Simulation summary

r2SCAN+rVV10 run on one Y atom on a free-standing octahedral (1T) HfSe₂ monolayer missing one Se atom from its upper face, binding site reached from above the sheet (remark: this method missed its lab check) finished: height relative to the layer mid-plane (negative below) = 2.46 Å
rev-vdW-DF2//r2SCAN+rVV10 run on bare TiN(100), reaction [C5H7O2]* + Mo(NtBu)2(NMe2)2 → NMe2* + [C5H7O2]Mo(NtBu)2(NMe2)* (Mo(NtBu)2(NMe2)2 = bis(tert-butylimido)bis(dimethylamido)molybdenum) at a full inhibitor layer of acetylacetone (enol) (bound by Hacac → C5H7O2* + ½ H2; 3.4 per nm²), less one molecule per cell,, 1.78 nm² cell (remark: not checked against measurements; other bonds change too) finished: final-state energy with products adsorbed, relative to reactants at infinite separation = 0.73 eV